Calculated properties

Bi4SSe5 in Pm by PET-OMat-S+D3(BJ) (machine-learned potential) → volume 27.9 Å³/atom